Calculated properties

MVS predicts that the (110) WRu2Si surface (No. 123) (4.0 Å thin film) has an average DOS within approximately ±0.2 eV of the Fermi level of 1.019 states/eV per atom. r2SCAN+SOC predicts that Si substituting for O (next to 1 Al and 2 W) in WAlO4 (Cmmm) (25% Si) has an average DOS within approximately ±0.4 eV of the Fermi level of 0.287 states/eV per atom.